First-principles data

harmonic transition-state theory on RPBE//rev-vdW-DF2 run on the reaction Ru(C2H5)Cp(CO)2* → Ru(C2H4)Cp(CO)2* + H* on Ru(10-15) precovered with 8.9 O per nm², 1.69 nm² cell (remark: the layer rearranges into a higher form than its reference, and a lower one may exist; the layer has a lower arrangement that the search missed; the search may have missed a lower arrangement of the layer; may be too fast, as any rise to the separated fragments isn't counted; further bonds break past the saddle) finished: log10 k_fwd (s⁻¹) at 200 °C = -7.3, log10 k_fwd (s⁻¹) at 300 °C = -3.8, log10 k_fwd (s⁻¹) at 400 °C = -1.4